Compound & Symmetry & System & Theory & Result \\
\hline
(110) ferroelectric NNaO$_{2}$ surface & - & slab thickness = 14.8 Å & PBE & IP 5.62 eV \\
tungsten hafnium molybdenum selenide (WHf$_{2}$MoSe$_{8}$) & #25 & - & rev-vdW-DF2 & formation enthalpy -0.80 eV atom⁻¹ \\
TiTaSi4 & Amm2 & - & PBE & a 3.592 Å; b 3.558 Å; unit-cell edge length c 13.78 Å; volumetric mass density 6.434 g/cc; mean nearest-neighbour distance 2.520 Å; shortest interatomic distance 2.420 Å \\
intermetallic W$_{3}$Mo$_{2}$ & #12 & - & LDA & average DOS within approximately ±0.2 eV of the Fermi level 0.551 states/eV per atom \\